DFT results

| compound | case | theory | remark | minimum nonbonded H(ads)···Au(surf) distance [Å] | largest change in silicon-hydrogen bond length on adsorption [Å] | largest change in silicon-chlorine bond length on adsorption [Å] |
|---|---|---|---|---|---|---|
| SiH₂Cl₂ on an otherwise clean Au(111) surface | associative (non-dissociative) adsorption at 0.86 nm⁻² | r2SCAN+rVV10 | the real surface's reconstruction is left out | 2.51 | 0.011 | 0.006 |